In0.875Ga0.125As0.4375P0.5625/In0.9375Ga0.0625As0.125P0.875 heterostructure grown on InP(001)
functional: HSE06 + SOC
conduction-band edge of the second layer above that of the first layer: 0.138 eV
valence-band edge of the first layer above that of the second layer: 0.169 eV
calculated bandgap of the first layer: 0.939 eV
calculated bandgap of the second layer: 1.25 eV

In0.3125Ga0.6875As0.125Sb0.875/In0.4375Al0.25Ga0.3125As0.875Sb0.125 heterostructure grown on GaSb(001)
functional: HSE06 + SOC
conduction-band edge of the second layer above that of the first layer: -0.314 eV
valence-band edge of the first layer above that of the second layer: 0.445 eV
calculated bandgap of the first layer: 0.333 eV
calculated bandgap of the second layer: 0.464 eV